Calculated properties

[r²SCAN] scandium zirconium tin carbide Sc3ZrSn2C2 in P3m1: bulk modulus K = 109 GPa
[r²SCAN shifted to the HSE06 gap] CsNaO5Si2 in Pna21: direct optical absorption onset E_onset at 1 μm⁻¹ = 6.62 eV, computed absorption edge offset above Eg = 0.28 eV, direct optical absorption onset E_onset at 10 μm⁻¹ = 8.07 eV, optical absorption coefficient for vertical transitions at a wavelength of 589 nm = 0.00 per μm, ideal solar cell efficiency for a 0.5 μm thick absorber with direct absorption only = 0.0 %